Simulation summary

[MS-B86bl] 1T-SiTe2 (P-3m1), Ag substituting for Si, 1 in 9 (remark: doubtful: it includes the strain energy of another functional's geometry): substitutional energy = 0.04 eV
[PBEsol] In2Al4AsSb5 (P1, No. 1), Sn at the In position (Sn_{In}) (next to 1 As and 3 Sb), 1 in 4: substitutional energy = 0.68 eV
[r²SCAN+rVV10] 1T-PdSe2 (P-3m1), Ni substituting for Pd, 1 in 9: substitutional energy = 0.03 eV
[r2SCAN] MoFeRh14 (P4/mmm, No. 123), Pd at the Rh position (Pd_{Rh}) (site 2 of 5), 1 in 28 (remark: doubtful): substitutional energy = -0.04 eV
[PET-OMat-S (machine-learned potential)] NbW2 (Fd-3m, No. 227), Na at the Nb position (Na_{Nb}), 1 in 8: substitutional energy = 2.71 eV
[r²SCAN+rVV10] TaPd (P4/nmm), Pt substituting for Pd, 1 in 16: substitutional energy = -0.68 eV
[PET-MAD-S 1.6 (machine-learned potential)] La8GeSe7 (I4/mmm, No. 139), S at the Se position (S_{Se}) (site 2 of 2), 1 in 14: substitutional energy = -0.27 eV
[r2SCAN] Mg2Rh5GaB2 (P4/mbm, No. 127), Zn at the Ga position (Zn_{Ga}), 1 in 4: substitutional energy = 0.71 eV
[r2SCAN] Cu2SnTe3 (Cm, No. 8), Mg at the Cu position (Mg_{Cu}), 1 in 10: substitutional energy = -1.06 eV
[rVV10] ordered ZrS0.4Se1.6 (P-1, No. 2), Sb at the S position (Sb_{S}), 1 in 4: substitutional energy = 2.89 eV
[MS0] wolframite-type MgMoO4 (P2/c, No. 13), Pb at the Mo position (Pb_{Mo}), 1 in 4 (remark: doubtful: it includes the strain energy of another functional's geometry): substitutional energy = 8.22 eV
[LDA] InGaZnO4 (R3m, No. 160), Cd at the In position (Cd_{In}), 1 in 4 (remark: doubtful: it includes the strain energy of another functional's geometry): substitutional energy = 2.98 eV
[optB88-vdW] cinnabar-type HgSe (P3221), Pb substituting for Hg, 1 in 12 (remark: doubtful: it includes the strain energy of another functional's geometry): substitutional energy = -0.52 eV
[HSE06] tetragonal SrTiO3 (I4/mcm, No. 140), Ge at the Ti position (Ge_{Ti}), 1 in 8 (remark: doubtful: it includes the strain energy of another functional's geometry): substitutional energy = 4.79 eV
[r2SCAN] InGa3Al2N6 (P31m, No. 157), C at the N position (C_{N}) (next to 1 Al and 3 Ga), 1 in 18: substitutional energy = 4.03 eV
[PBEsol] InBi (P4/nmm, No. 129), Hf at the In position (Hf_{In}), 1 in 16 (remark: doubtful: it relaxed to a cell whose proportions differ from the given one's by over 8%): substitutional energy = 0.53 eV
[vdW-DF-cx] ferroelectric LiNbO3 (R3c, No. 161), Se at the Li position (Se_{Li}), 1 in 8 (remark: doubtful: it includes the strain energy of another functional's geometry): substitutional energy = 6.40 eV
[PET-MAD-S 1.6 (machine-learned potential)] Sc4Rh2PtGa (R-3m, No. 166), Sn at the Ga position (Sn_{Ga}), 1 in 4: substitutional energy = 0.45 eV
[r2SCAN] Zr2Ta2MoC5 (C2/m), N substituting for C (next to 6 Ta), 1 in 15: substitutional energy = -0.97 eV
[r2SCAN] Ag2HPO4 (P3112), Ni substituting for Ag (5-fold site), 1 in 6: substitutional energy = 0.25 eV
[HSE06] Pt2ZnGa2 (P-3m1, No. 164), Ag at the Zn position (Ag_{Zn}), 1 in 6: substitutional energy = 1.29 eV
[PET-OMat-S+D3(BJ) (machine-learned potential)] half-Heusler TiPtGe (F-43m, No. 216), Be at the Pt position (Be_{Pt}), 1 in 8: substitutional energy = 2.58 eV
[HSE06] Mg2TiGa (P4/mmm), Mo substituting for Ti, 1 in 8: substitutional energy = 0.78 eV
[r2SCAN] In3Ga2AlAs6 (Pmm2, No. 25), Zn at the Ga position (Zn_{Ga}), 1 in 4 (remark: doubtful): substitutional energy = 0.74 eV